Computed values

cubic LaAuCu4 intermetallic [F-43m, no. 216], neutral Cu on the Au site (Cu_Au), cell size N_atoms = 24 by WC => electronic density of states near the Fermi level (within about 0.4 eV) 0.456 states/eV per atom
BaNCOI [Pnma], (001) surface, 17.7 Å film by r²SCAN => electron affinity 1.2 eV
Cu3AgHf2P4 [Cm] by r²SCAN => average distance between Cu and its 4 nearest neighbours 2.373 Å, average distance between Ag and its 4 nearest neighbours 2.451 Å
Mg3Y3IrAgCu [P3], neutral Mg-on-Y antisite, 27-atom cell, from the pure elements by r²SCAN => formation enthalpy 0.9 eV
Ta5WTiC7 [R3m], Nb substituting for Ta (site 5 of 5), 20% Nb by r²SCAN+D3(BJ)-ATM => electronic density of states near the Fermi level (within about 0.4 eV) 0.321 states/eV per atom
orthorhombic ZrAuZn2 intermetallic [Cmcm, no. 63] by r²SCAN+rVV10+SOC => calculated band gap 0.0 eV
MnFe2Ni4Ga [Amm2] by rev-vdW-DF2 => calculated band gap 0.0 eV
Hf4SiP [P4/mcc], (101) surface, 4.0 Å film by r²SCAN => average nearest-neighbour interatomic distance 2.671 Å, distance between the top and bottom atomic planes of the slab 2.646 Å, minimum distance between any two atoms 2.599 Å